amorphous indium-zinc oxide (1:3 In:Zn), O atom (bonded to 3 Zn; 3.81 Å from the defect) at interstitial H (charge -1; as H on metal; nearest metals Zn at 1.7 Å, In at 1.9 Å, Zn at 2.6 Å, Zn at 2.8 Å and Zn at 3.2 Å)
functional: r²SCAN
remark: such values missed their lab check; a learned potential made the glass; usually not the lowest form at this charge
¹⁷O C_Q: -2.57 MHz
quadrupolar asymmetry: 0.85

amorphous indium-zinc oxide (1:5 In:Zn), O atom (bonded to 1 In and 3 Zn; 3.62 Å from the defect) at interstitial H (charge +1; as a hydroxyl; nearest metals Zn at 2.5 Å, Zn at 2.5 Å, Zn at 2.6 Å, Zn at 2.7 Å and Zn at 2.8 Å)
functional: LAK on r²SCAN geometries
remark: such values missed their lab check; a learned potential made the glass; includes a lasting rearrangement of the glass
¹⁷O C_Q: -1.49 MHz

amorphous InGaZnO4 of low density (5.53 g/cm³), O atom (bonded to 1 In and 2 Zn at 1.82 to 2.14 Å), defect-free, quenched sample 2
functional: LAK on r²SCAN geometries
remark: such values missed their lab check; a learned potential made the glass
¹⁷O C_Q: 4.25 MHz

amorphous In2O3, O atom (bonded to 3 In; to 4 In without the defect; 3.05 Å from the defect) at interstitial H (charge -1; as a hydroxyl; nearest metals In at 2.6 Å, In at 2.7 Å, In at 2.8 Å, In at 2.9 Å and In at 2.9 Å)
functional: LAK on r²SCAN geometries
remark: such values missed their lab check; a learned potential made the glass; it may ionize in a larger cell; metals trap two of the electrons, and in HSE06 such forms are almost never as stable as charge +1; includes a lasting rearrangement of the glass
¹⁷O C_Q: 3.77 MHz

amorphous In-Ga-Zn oxide (In:Ga:Zn = 1:1:2), O atom (bonded to 1 Ga and 3 Zn; 2.60 Å from the defect) at interstitial H (charge +1; as a hydroxyl; nearest metals Ga at 2.3 Å, Zn at 2.4 Å, Zn at 2.5 Å, Zn at 2.6 Å and In at 3.1 Å)
functional: LAK on r²SCAN geometries
remark: such values missed their lab check; a learned potential made the glass
¹⁷O C_Q: -0.89 MHz

amorphous In-Ga-Zn oxide (In:Ga:Zn = 5:1:3), O atom (neighbours Zn at 1.92 Å (which has 5 O), Zn at 2.04 Å (4 O), In at 2.17 Å (5 O), In at 2.18 Å (6 O); 2.52 Å from the defect) at interstitial H (charge -1; as H on metal; nearest metals In at 1.9 Å, In at 2.1 Å, Ga at 2.2 Å, Zn at 3.0 Å and Zn at 3.1 Å)
functional: r²SCAN
remark: such values missed their lab check; a learned potential made the glass; usually not the lowest form at this charge; the sign means little, as η is near 1
¹⁷O C_Q: 0.83 MHz
quadrupolar asymmetry: 0.93

amorphous indium-zinc oxide (2:1 In:Zn), O atom (bonded to 3 In and 1 Zn; 3.82 Å from the defect) at an O vacancy holding one H (charge +1; as H on metal; the missing O was bonded to 2 In and 2 Zn; nearest metals In at 2.1 Å, Zn at 2.2 Å, Zn at 2.6 Å, In at 2.6 Å and Zn at 3.3 Å)
functional: r²SCAN
remark: such values missed their lab check; a learned potential made the glass
¹⁷O C_Q: 3.01 MHz
quadrupolar asymmetry: 0.14

amorphous In-Zn oxide (In:Zn = 1:1), O atom (bonded to 1 In and 3 Zn; 2.85 Å from the defect) at interstitial H (charge -1; as H on metal; nearest metals Zn at 1.6 Å, In at 1.9 Å, Zn at 2.4 Å, Zn at 2.7 Å and In at 2.8 Å)
functional: HSE06 on r²SCAN geometries
remark: such values missed their lab check; a learned potential made the glass; usually not the lowest form at this charge
¹⁷O C_Q: 2.64 MHz

amorphous phase of In-Ga-Zn-O with 2:1:3 cation stoichiometry, O atom (bonded to 1 In, 1 Ga and 2 Zn; to 2 In and 2 Zn without the defect; 2.74 Å from the defect) at an O vacancy holding one H (charge +1; as H on metal; the missing O was bonded to 1 In and 2 Zn; nearest metals Zn at 2.0 Å, Zn at 2.2 Å, In at 2.5 Å, Zn at 3.0 Å and In at 3.1 Å)
functional: HSE06 on r²SCAN geometries
remark: such values missed their lab check; a learned potential made the glass
¹⁷O C_Q: -2.48 MHz

amorphous phase of In-Ga-Zn-O with 1:3:6 cation stoichiometry, O atom (neighbours Ga at 1.84 Å (which has 4 O), Zn at 1.89 Å (3 O), In at 2.06 Å (5 O); 2.56 Å from the defect) at an O vacancy (charge +2; the missing O was bonded to 1 In and 3 Zn; nearest metals Zn at 2.2 Å, In at 2.4 Å, Zn at 2.8 Å, Ga at 3.0 Å and Zn at 3.0 Å)
functional: LAK on r²SCAN geometries
remark: such values missed their lab check; a learned potential made the glass
¹⁷O C_Q: 5.88 MHz
quadrupolar asymmetry: 0.11

amorphous phase of In-Ga-Zn-O with 5:1:6 cation stoichiometry, O atom (bonded to 2 In and 2 Zn; 2.77 Å from the defect) at interstitial H (charge +1; as a hydroxyl; nearest metals Zn at 2.6 Å, Zn at 2.6 Å, In at 2.6 Å, Zn at 2.8 Å and Zn at 2.8 Å)
functional: r²SCAN
remark: such values missed their lab check; a learned potential made the glass; includes a lasting rearrangement of the glass
¹⁷O C_Q: -2.01 MHz
quadrupolar asymmetry: 0.65

amorphous gallium-zinc oxide (1:2 Ga:Zn), O atom (bonded to 3 Zn; 3.28 Å from the defect) at interstitial H (charge -1; as H on metal; nearest metals Zn at 1.7 Å, Zn at 1.7 Å, Zn at 2.8 Å, Ga at 2.8 Å and Zn at 3.1 Å)
functional: r²SCAN
remark: such values missed their lab check; a learned potential made the glass; usually not the lowest form at this charge
¹⁷O C_Q: 3.72 MHz
quadrupolar asymmetry: 0.37